DFT results

Crystal; Symmetry; Case; Functional; Remark; Result; measured
C2N4O4S3; #15; -; DFT (LDA); -; me* 2.29 m_0; -
Ni2CuIn2; P3m1; -; MACE-MPA-0 (machine-learned potential); without LO-TO splitting; ω_max(Γ) 228 cm⁻¹; -
CrNiCo4Al2; #166; -; DFT (PBEsol); -; "a-axis lattice constant 3.973 angstrom; lattice parameter c 19.41 angstrom; mass density 7.517 g/cc; ⟨dNN⟩ 2.424 angstrom"; -
FePd4Ni4; C2/m; -; DFT (PBEsol); -; atomic volume 12.5 Å³ per atom; -
TaZn2; #227; -; hybrid DFT (HSE06); -; calculated bandgap 0.00 eV; -
LaYSbBi; #160; -; DFT (r2SCAN); -; "D(E) averaged from about 0.2 eV below to about 0.2 eV above EF 0.106 states/eV per atom; Hill shear modulus 33.69 GPa; VRH Young's modulus 84.36 GPa; elastic constant C11 99.40 GPa; elastic constant C12 29.69 GPa; elastic constant C13 41.21 GPa"; -
Mo2Pd3Au3; #59; -; DFT (r2SCAN); doubtful; atomic volume 16.1 Å³ per atom; -
GdI3; -; two-dimensional crystal; DFT (r2SCAN); -; ionisation energy 6.06 eV; -
CuS; #194; -; RPA@r2SCAN; -; E_form -0.17 eV per atom; CuS (covellite, P63/mmc): formation enthalpy -53.1 kJ/mol (298.15 K)
Sc4ZrS; C2/c; at 0.5 GPa; DFT (r2SCAN); -; "a-axis lattice constant 15.20 angstrom; unit cell dimension b 5.913 angstrom; lattice parameter c 6.353 angstrom; mass density 3.659 g/cc; ⟨dNN⟩ 2.616 angstrom; smallest first-neighbour distance of sulfur 2.474 angstrom"; -
Cr7Sn; #139; -; SevenNet-0 (machine-learned potential); doubtful: it relaxed to a cell whose proportions differ from the given one's by over 8%; "Hill shear modulus 44.55 GPa; VRH Young's modulus 123.6 GPa; elastic constant C11 234.4 GPa; elastic constant C12 158.9 GPa; elastic constant C13 167.9 GPa; elastic constant C33 196.0 GPa"; -
NaScPb2O6; #146; -; DFT (PBEsol); -; E_form -1.72 eV per atom; -
C4H12Sb10S8; #2; under 2 GPa pressure; r2SCAN+D3(BJ); -; atomic volume 18.2 Å³ per atom; -
ordered W0.75Mo0.25O3; #107; -; DFT (PBEsol); -; atomic volume 13.9 Å³ per atom; -
FeIrMnGa; #216; -; HSE12s; -; "D(E) averaged from about 0.2 eV below to about 0.2 eV above EF 0.450 states/eV per atom; degree of spin polarisation around EF -44.60 %; largest single-site spin moment (m_max) 4.389 Bohr magnetons"; -
Pd2AuCuSn4; #164; at the lattice parameters of Co2AuCuSn4; SG4; -; D(E) averaged from about 0.2 eV below to about 0.2 eV above EF 0.336 states/eV per atom; -
Mn5Ru; #38; -; DFT (r2SCAN); -; atomic volume 11.0 Å³ per atom; -
Mn2Rh3Sb; #164; +1.5% equibiaxial strain in (0001); AM05; -; magnetic moment 1.57 μB per atom; -
Bi2Se2S; #160; -; RPA@r2SCAN; doubtful: it includes the strain energy of another functional's geometry; E_form -0.42 eV per atom; -
LaRuSnSi; #11; -; DFT (PBEsol); -; lowest zone-center optical phonon frequency (negative if imaginary) 50.43 cm⁻¹; -
VWS3Se; #156; under 4 GPa pressure; r2SCAN+D3(BJ); -; "a-axis lattice constant 3.168 angstrom; lattice parameter c 23.57 angstrom; mass density 6.645 g/cc; ⟨dNN⟩ 2.384 angstrom; smallest first-neighbour distance of sulfur 2.338 angstrom; largest S–ligand distance in the first coordination shell 2.390 angstrom"; -
CoIr2Al2; #139; -; v2-sregTM; -; "D(E) averaged from about 0.2 eV below to about 0.2 eV above EF 0.677 states/eV per atom; degree of spin polarisation around EF -23.34 %; largest single-site spin moment (m_max) 1.922 Bohr magnetons"; -
Pb2CdSSe2; #107; +0.8% equibiaxial strain in (001); DFT (r2SCAN); -; calculated direct gap Eg,dir 1.206 eV; -
tetragonal perovskite SrHfO3; -; under uniaxial strain of +1.5% in the [110] direction; DFT (PBEsol); doubtful: two programs disagree under PBEsol; hole effective mass mh* harmonically averaged over directions 2.350 m_0; -
Cd3Hg2Zn3S8; #156; under uniaxial strain of -1% in the [0001] direction; DFT (r2SCAN); -; atomic volume 23.2 Å³ per atom; -
NaBrF; #139; -; SCAN; -; hole effective mass mh* harmonically averaged over directions 1.205 m_0; -
W3MoCu2Co10; #123; under 2.5 GPa pressure; DFT (r2SCAN); -; relative volume change -0.936 %; -
Sr4AuZn3; #25; -3% equibiaxial strain in (001); DFT (PBEsol); doubtful; E(ε) − E(0) 6.684 meV per atom; -
Mg4IrPtAl2; #187; under 4 GPa pressure; DFT (r2SCAN); -; "a-axis lattice constant 4.283 angstrom; lattice parameter c 8.497 angstrom; mass density 6.623 g/cc; ⟨dNN⟩ 2.637 angstrom; smallest first-neighbour distance of aluminum 2.473 angstrom; largest Al–ligand distance in the first coordination shell 2.473 angstrom"; -
LaY2Co4Ga2; #12; under uniaxial strain of +1.5% in the [001] direction; GAM; -; magnetic moment 0.47 μB per atom; -
B2NSb; -; two-dimensional crystal, strained +1.5% along both in-plane axes; LAK; -; "E(ε) − E(0) 4.755 meV per atom; mean normal membrane stress (tension positive) 1.563 N/m"; -
Co3CuNi4; #8; -; DFT (PBEsol); -; magnetic moment 0.92 μB per atom; -